Computed values

crystal & space group & system & theory & remark & result \\
\hline
nickel monosilicide & Pnma, orthorhombic & random distribution of Cu on the Ni sublattice, mean over directions with stationary atoms, defect-to-lattice-site ratio 12.0:100, or 24% of the nickel positions & PBEsol + Kubo-Greenwood & a cell changed shape, which a film might not allow & electrical resistivity in the T → 0 limit 15.5 μΩ-cm; specific residual resistivity of the defects ρ$_{0}$/c 1.3 μΩ cm per % of sites \\
amorphous-phase Ru$_{60}$Al$_{15}$O$_{25}$ & - & liquid-quenched, without atomic vibrations & r2SCAN + Kubo-Greenwood on PBEsol geometries & this method missed its lab check on glasses; its elements have begun to separate, so it may depend on the cell's size; a learned potential made the glass & resistivity at 0 K 195 μΩ-cm \\
Cu & Fm-3m & randomly placed Zr atoms on Cu sites, 2.9 per 100 lattice sites, atoms at rest, averaged over directions & r2SCAN + Kubo-Greenwood on PBEsol geometries & - & electrical resistivity in the T → 0 limit 29.8 μΩ-cm; specific residual resistivity of the defects ρ$_{0}$/c 10 μΩ cm per % of sites \\
TiSi2 & Fddd & randomly placed Cr atoms on Ti sites, 11.9 per 100 lattice sites, or 36% of the Ti sites, begun with parallel moments, atoms at rest, averaged over directions, two spin channels in parallel & r2SCAN + Kubo-Greenwood on PBEsol geometries & spin mixing could raise it; this functional tends to overestimate metals' moments & electrical resistivity in the T → 0 limit 138 μΩ-cm; specific residual resistivity of the defects ρ$_{0}$/c 12 μΩ cm per % of sites \\
RuAl & Pm-3m & antisite disorder, long-range order parameter 0.75, where 1 is ordered and 0 random, begun with parallel moments, atoms at rest, averaged over directions, two spin channels in parallel & PBEsol + Kubo-Greenwood & not checked against measurements; spin mixing could raise it & electrical resistivity in the T → 0 limit 163 μΩ-cm \\
amorphous W30Si45C25 & - & melt-quenched, atoms at rest & r2SCAN + Kubo-Greenwood on PBEsol geometries & this method missed its lab check on glasses; glasses richer in Si come out far too low; some light atoms bonded to each other; a learned potential made the glass & resistivity at 0 K 298 μΩ-cm \\
Ni$_{2}$Al$_{3}$ & P$\bar{3}$m1, trigonal & O atoms randomly occupying interstitial sites, 3.0 per 100 lattice sites, begun near sites of Ni, with those atoms pushed between the sites instead, atoms at rest, averaged over directions & LDA + Kubo-Greenwood on PBEsol geometries & not checked against measurements; not fully relaxed & electrical resistivity in the T → 0 limit 66.6 μΩ-cm; specific residual resistivity of the defects ρ$_{0}$/c 22 μΩ cm per % of sites \\
Mo & Im-3m & randomly placed Ga atoms on Mo sites, 3.0 per 100 lattice sites, atoms at rest, averaged over directions & LDA + Kubo-Greenwood on PBEsol geometries & - & electrical resistivity in the T → 0 limit 19.2 μΩ-cm; specific residual resistivity of the defects ρ$_{0}$/c 6.4 μΩ cm per % of sites \\
IrAl & Pm$\bar{3}$m, cubic & random distribution of Ti on the Al sublattice, mean over directions with stationary atoms, defect-to-lattice-site ratio 11.8:100, or 24% of the aluminum positions & PBEsol + Kubo-Greenwood & spin-orbit coupling, which is left out, would probably raise it; a cell changed shape, which a film might not allow & electrical resistivity in the T → 0 limit 62.7 μΩ-cm; specific residual resistivity of the defects ρ$_{0}$/c 5.3 μΩ cm per % of sites \\
iron disilicide & P4/mmm, tetragonal & disorder due to antisite defects, long-range order 0.74, with 1 for full order and 0 for random, initialized ferromagnetically, frozen ions, averaged over directions, 1/ρ = 1/ρ↑ + 1/ρ↓ & PBEsol + Kubo-Greenwood & not checked against measurements; spin mixing could raise it; the true value may be far higher, owing to localization; the host has few or slow carriers, so it may be off severalfold; not fully relaxed & electrical resistivity in the T → 0 limit 339 μΩ-cm \\
CuAl2 & I4/mcm & randomly placed Ir atoms on Cu sites, 2.9 per 100 lattice sites, or 9% of the Cu sites, atoms at rest, averaged over directions & r2SCAN + Kubo-Greenwood on PBEsol geometries & - & electrical resistivity in the T → 0 limit 12.3 μΩ-cm; specific residual resistivity of the defects ρ$_{0}$/c 4.3 μΩ cm per % of sites \\
molybdenum disilicide & I4/mmm, tetragonal & disorder due to antisite defects, long-range order 0.76, with 1 for full order and 0 for random, initialized ferromagnetically, frozen ions, averaged over directions, 1/ρ = 1/ρ↑ + 1/ρ↓ & LDA + Kubo-Greenwood on PBEsol geometries & not checked against measurements; the true value may be far higher, owing to localization; the host has few or slow carriers, so it may be off severalfold; run without spin, though such a defect may be magnetic; relaxed without spin & electrical resistivity in the T → 0 limit 395 μΩ-cm \\